First-principles data

substitutional C on the Si site near the SiO₂/4H-SiC(1-100) interface, 0.3 Å into the amorphous SiO2 from interface 1, at a site bonded to 1 C + 3 O by HISS (remark: one site in one model; includes a wider rearrangement of the stack; involves a charge that breaks a bond of the interface's own; the same calculation in HSE06 missed its lab check) -> ε(0/-2) − E_VBM, 4H-SiC 3.31 eV